[HSE06 with spin-orbit coupling] Ba2AsF (P2_1/c, No. 14): share of Rashba's pattern in the conduction edge's spins in HSE06 = 0.00 %, valley splitting of the valence edge in HSE06 = 0.000 meV, excess of the least direct gap over the band gap with spin-orbit coupling in HSE06 = 0.10 eV
[HSE06 with spin-orbit coupling] Tl3PbAl7S13 (R3c, No. 161): share of Rashba's pattern in the conduction edge's spins in HSE06 = 0.00 %, valley splitting of the valence edge in HSE06 = 0.000 meV, excess of the least direct gap over the band gap with spin-orbit coupling in HSE06 = 0.00 eV